Calculated properties

Formula  Space group  Case  Theory  Remark  Result
ordered Ga0.5Al0.5Sb  P-4m2  W on the Ga site, chemically ordered alloy  r2SCAN+rVV10 with HSE06 band edges  -  max. stable charge state q 1 e; lowest charge state that is stable 0.00 e
cubic Y2O3  Ia-3  Sb on Y's site, in its lowest form at each charge  HSE06 hybrid DFT  not checked against measurements  relaxation volume ΔV_rel of the -2 charge state, Fermi energy at the valence band edge 14.6 Å3; V_rel (q = -2, EF = CBM) 5.3 Å3; (dE_f/dε_∥)_min over orientations, (001) biaxial strain, tension positive, q = -2, EF = E_VBM -155 meV/%; upper bound over defect orientations of the formation energy change per unit tensile biaxial strain in the (001) plane, charge -2, Fermi level at VBM -121 meV/%; strain derivative of the defect formation energy for uniaxial stress along [110] (tensile strain positive), charge state -2, EF at the VBM, minimum over defect orientations -71 meV/%; upper limit over orientations of the formation energy vs. tensile strain slope, uniaxial stress along [110], charge -2, Fermi energy at the valence band edge -26 meV/%
gallium zinc oxide (amorphous, 1 Ga per 1 Zn)  -  Zn atom (neighbours O at 1.92, 2.03 and 2.07 Å; H at 1.60 Å; nearest metal Zn at 2.56 Å; 1.6 Å from the defect) at interstitial H (charge -1; as H on metal; nearest metals Zn at 1.6 Å, Zn at 1.8 Å, Ga at 2.9 Å, Zn at 3.2 Å and Zn at 3.3 Å)  HSE06 ΔSCF on r2SCAN geometries  not checked against measurements; a learned potential made the glass; usually not the lowest form at this charge; without the cell's charged background, about 0.2 eV higher per unit of positive charge  Zn 2p core-level binding energy shift relative to the Zn average in the defect-free film -0.01 eV
individual magnesium atom adsorbed on TiN(111) with a full fluorine adlayer continuing the nitrogen sublattice  -  not reacted with the substrate  r2SCAN+rVV10  this method missed its lab check; an idealized termination  binding energy relative to the free atom (positive = bound) 0.13 eV
polar orthorhombic (Pca21) Hf0.75Zr0.25O2 with Ge on 3.12% of the cation sites  -  cell relaxed to zero stress, single Hf23Zr8GeO64 SQS, all units switched together through Pbcm, oxygen penetrating the cation planes  HSE06 on r2SCAN+rVV10 geometries  -  calculated VBM–CBM gap (at the transition state) 5.3 eV
gas-phase ligand exchange NbH3Cp2 + AlH3 → NbH4Cp + AlH2Cp  -  -  PW6B95-D3(BJ)//ωB97X-D3(BJ)  not checked against measurements  singlet TS enthalpy at 298 K with respect to the isolated reactants (step 1 of 2) 61.3 kJ/mol
BN  F-43m  S on N's site next to a vacancy of B, charge +1, spin 1/2, about Cs symmetry, nucleus: N with 3 B at 1.53 to 1.56 Å, 2.86 Å from the atom with the most spin  r2SCAN on HSE06 geometries  may be spin-contaminated; in a test radical the isotropic part was over 25% off the all-electron value  ¹⁴N isotropic hyperfine coupling constant -59.6 MHz; ¹⁴N anisotropic hyperfine constant b (A∥ = a + 2b) -27.6 MHz
amorphous In-Zn oxide (In:Zn = 1:5)  -  Zn atom (bonded to 4 O; 3.57 Å from the defect) at interstitial H (charge -1; as H on metal; nearest metals Zn at 1.7 Å, In at 1.9 Å, Zn at 2.7 Å, Zn at 2.8 Å and Zn at 3.0 Å)  LAK on r2SCAN geometries  such values missed their lab check; a learned potential made the glass; usually not the lowest form at this charge; includes a lasting rearrangement of the glass  ⁶⁷Zn quadrupole coupling C_Q (eQV_zz/h) 31.7 MHz
GaAs  F-43m  Ge on Ga's site at the As core of the 90° Shockley partial, Burgers vector 1/6⟨112⟩, line along ⟨110⟩, glide plane (111), core structure: glide set, with the double-period reconstruction, one defect per 16.0 Å of line  r2SCAN meta-GGA  this method missed its lab check in Si; includes the potential of a charged line, which depends on the cell  defect–dislocation binding energy at midgap EF, q = -1 at the core and q = +1 in the bulk, positive for attraction 0.24 eV; binding energy to the dislocation in charge state +1 (positive = attractive) -0.04 eV
gas-phase dissociative electron attachment e⁻ + GeCl2(NEtMe) → GeCl(NEtMe) + Cl⁻  -  -  CCSD(T)//ωB97X-D3(BJ)  not checked against measurements  thermochemical threshold at 0 K -1.63 eV
fluorinated (110)-oriented rutile SnO2 with surface F densities of 4.7 nm⁻² (terminal) and 4.7 nm⁻² (bridging)  -  Mo atom (in Cl2MoO2; bonded to 2 O and 2 Cl, and to 2 F of the surface) of reacted MoO2Cl2 (turned into Cl2FMoO2 (with F from the slab, on F and Sn)), adsorbate coverage of 0.78 per nm²  r2SCAN+rVV10  other products may be lower  height h above the top non-H atom of the adsorbate-free slab 1.6 angstrom
a-In–Ga–Zn–O with cation ratio In:Ga:Zn = 3:1:2  -  In atom (with a share of the trapped electrons; neighbours O at 2.16, 2.21, 2.25 and 2.43 Å; nearest metal Ga at 2.73 Å; 2.66 Å from the defect) at interstitial H (charge -1; as a hydroxyl; nearest metals Ga at 2.6 Å, In at 2.7 Å, In at 2.7 Å, Zn at 2.8 Å and Zn at 2.8 Å)  HSE06 on r2SCAN geometries  such values missed their lab check, which had only other elements; a learned potential made the glass; metals trap two of the electrons, and in HSE06 such forms are almost never as stable as charge +1; includes a lasting rearrangement of the glass  ¹¹⁵In nuclear quadrupole coupling constant (C_Q) -240 MHz; EFG tensor asymmetry 0.59
monoclinic hafnium(IV) oxide  -  vacancy–W complex (Vac_O–W_Hf), charge -1, spin 3/2, on the O site with 3 Hf at a mean 2.08 Å, about C1 symmetry, nucleus: Hf with 7 O at 2.07 to 2.27 Å, 3.51 Å from the atom with the most spin  DD-PBE0 on HSE06 geometries  hardly checked against measurements for such a metal; the isotropic part lacks core polarization  isotropic hyperfine coupling constant of ¹⁷⁷Hf 3.96 MHz; ¹⁷⁷Hf anisotropic hyperfine parameter b (A∥ = a + 2b) 0.32 MHz
a-In–Ga–Zn–O with cation ratio In:Ga:Zn = 3:2:1  -  In atom (bonded to 5 O; to 6 O without the defect; 2.73 Å from the defect) at an O vacancy holding one H (charge +1; as H on metal; the missing O was bonded to 2 In, 1 Ga and 1 Zn; nearest metals Ga at 1.9 Å, Zn at 2.1 Å, In at 2.3 Å, In at 2.7 Å and In at 3.2 Å)  r2SCAN meta-GGA  such values missed their lab check, which had only other elements; a learned potential made the glass  ¹¹⁵In nuclear quadrupole coupling constant (C_Q) 190 MHz; EFG tensor asymmetry 0.87
bare Ru(0001)  -  band of the rock of CH3 bonded to C (mixed with the wag of CH2 bonded to C and Zn; the 2nd highest in wavenumber of 4 such; one mode per cell) at the reacting site before the step ZnEt* → Zn* + Et* (earlier: ZnEt2 dissociates at its bond to Et), 1.0 nm² cell  GGA-PBEsol  such values missed their lab check in r2SCAN+rVV10  wave number (harmonic) 1098 1/cm
PtSe2 monolayer on a polar single-layer CuBiP2S6 substrate  -  commensurate √3×√3/1×1 stack, 30° relative rotation, matching strain applied to the polar layer, its dipole moment directed towards PtSe2, which faces its copper side  optB86b-vdW  not checked against measurements  VB edge position relative to E_vac on the upper side -5.666 eV; conduction band edge Ec relative to the vacuum level on the upper side -4.487 eV
Mo2C  Pbcn  ζ-Fe2N-type structure, axes a < c < b, in tension along [010], other stresses relaxed  r2SCAN meta-GGA  not checked against measurements; the functionals may not fail in the same way; in r2SCAN an instability sets in before the peak  engineering strain corresponding to the ideal tensile strength 17.5 %
a-In–Ga–Zn–O with cation ratio In:Ga:Zn = 1:3:6  -  H atom (neighbours In at 1.82 Å (which has 5 O), Zn at 1.90 Å (4 O); nearest O at 2.47 and 2.59 Å) at interstitial H (charge -1; as H on metal; nearest metals In at 1.8 Å, Zn at 1.9 Å, Zn at 2.5 Å, Zn at 3.0 Å and Zn at 3.0 Å)  LAK on r2SCAN geometries  such values missed their lab check, which had only other elements; a learned potential made the glass; usually not the lowest form at this charge  ²H quadrupolar coupling constant (C_Q) 0.054 MHz; EFG tensor asymmetry 0.13
indium gallium oxide (amorphous, 1 In per 1 Ga)  -  In atom (bonded to 6 O; to 5 O without the defect; 2.85 Å from the defect) at an O vacancy (charge +2; the missing O was bonded to 1 In and 2 Ga; nearest metals In at 2.2 Å, Ga at 2.4 Å, Ga at 2.8 Å, In at 2.9 Å and In at 3.4 Å)  r2SCAN meta-GGA  such values missed their lab check, which had only other elements; a learned potential made the glass; includes a lasting rearrangement of the glass  ¹¹⁵In nuclear quadrupole coupling constant (C_Q) 292 MHz; EFG tensor asymmetry 0.36
ordered Hf0.5Zr0.5O2  Pc  Si–Al complex (Si_Hf–Al_Hf), atomically ordered alloy, global-minimum geometry for each charge state q  DD-r2SCAN  not checked against measurements  lowest eigenvalue of the elastic dipole tensor in charge state -1, with the Fermi level at the VBM (positive for lattice expansion) -12.9 eV; middle eigenvalue of the elastic dipole tensor, charge state -1, EF at the valence band maximum (positive for lattice expansion) 5.5 eV; P1 in the -1 charge state for EF = Ev (elastic dipole principal values ordered P1 ≥ P2 ≥ P3, positive for dilatation of the crystal) 12.0 eV
Sn substituting for Cu at the (211) twin boundary in θ-CuAl2  -  1.36 solute atoms per nm²  PBEsol + Landauer transport  the same calculation in r2SCAN missed its lab check on pure metals' clean boundaries; may include another fault beside the boundary; a lower, rearranged form isn't counted; may not be converged  solute-induced increase in specific grain boundary resistance 0.026 fΩ m²; area-specific resistance 0.893 fΩ m²; mean probability of electron backscattering at the interface 46.8 %; Landauer–Büttiker conductance per unit area 0.5244 ×10¹⁵ S/m²
regular C-C bond with added N in interface model 4 of SiO2 on the polar faces of 4H-SiC  -  depth 1.1 Å in the 4H-SiC, SiO2 on Si-face (0001), interface 1  r2SCAN meta-GGA  one site in one model; the defect moves or rebonds away from this site; not checked against measurements  E_bind of N (isolated-atom reference, positive = stable against loss of the atom), same charge +2 with and without the atom 4.74 eV; E_bind of N (isolated-atom reference, positive = stable against loss of the atom), same charge -1 with and without the atom 5.16 eV; Eb vs. free N atom (EF = Ec of 4H-SiC, > 0 if bound) 4.02 eV
α-quartz SiO2  P3221  Al on Si's site next to interstitial Na, charge +1, spin 1/2, about C1 symmetry, nucleus: Al with 4 O at 1.68 to 1.81 Å, part of the defect, 1.81 Å from the atom with the most spin  PBEsol on HSE06 geometries  HSE06, which gave the structure, may spread the hole too far; the isotropic part lacks core polarization  isotropic ²⁷Al HFCC -20.5 MHz; axial part b of the aluminum-27 hyperfine interaction (A∥ = A_iso + 2b) 0.38 MHz
gallium zinc oxide (amorphous, 1 Ga per 5 Zn)  -  Zn atom (bonded to 4 O; 3.39 Å from the defect) at interstitial H (charge -1; as a hydroxyl; nearest metals Zn at 2.4 Å, Zn at 2.5 Å, Zn at 2.5 Å, Zn at 2.8 Å and Zn at 3.1 Å)  LAK on r2SCAN geometries  such values missed their lab check; a learned potential made the glass; it may ionize in a larger cell; metals trap two of the electrons, and in HSE06 such forms are almost never as stable as charge +1  ⁶⁷Zn quadrupole coupling C_Q (eQV_zz/h) -17.6 MHz